Calculated properties

Within DFT-r2SCAN, SrPt3In2 in P6/mmm is found to have an absorption of a small sphere in water (400 to 700 nm) of 28 μm²/μm³ and an absorption of a small sphere in water (700 to 1350 nm) of 4.0 μm²/μm³.
La6CoRuSn2 in I4/mmm was studied in DFT-r2SCAN, where its absorption of a small sphere in water (400 to 700 nm) equals 14 μm²/μm³ and its absorption of a small sphere in water (700 to 1350 nm) equals 5.4 μm²/μm³.
Within DFT-r2SCAN, Ca2NiAl3 in P63/mmc is found to have an absorption of a small sphere in water (400 to 700 nm) of 16 μm²/μm³ and an absorption of a small sphere in water (700 to 1350 nm) of 5.4 μm²/μm³.
Sr3Ag2 in R-3 was studied in DFT-r2SCAN, where its absorption of a small sphere in water (400 to 700 nm) equals 52 μm²/μm³ and its absorption of a small sphere in water (700 to 1350 nm) equals 6.6 μm²/μm³.
Hf2ZrZn in P2/m was studied in DFT-r2SCAN, where its absorption of a small sphere in water (400 to 700 nm) equals 12 μm²/μm³ and its absorption of a small sphere in water (700 to 1350 nm) equals 4.3 μm²/μm³.
Within DFT-r2SCAN, Ca2Cu3Ga6 in P-62m is found to have an absorption of a small sphere in water (400 to 700 nm) of 17 μm²/μm³ and an absorption of a small sphere in water (700 to 1350 nm) of 3.4 μm²/μm³.
Within r²SCAN+rVV10, NiTiTe2 in Cmce is found to have an absorption of a small sphere in water (400 to 700 nm) of 13 μm²/μm³ and an absorption of a small sphere in water (700 to 1350 nm) of 5.0 μm²/μm³.
Within r²SCAN+rVV10, La4SiSbS2 in P2/m is found to have an absorption of a small sphere in water (400 to 700 nm) of 14 μm²/μm³ and an absorption of a small sphere in water (700 to 1350 nm) of 8.0 μm²/μm³.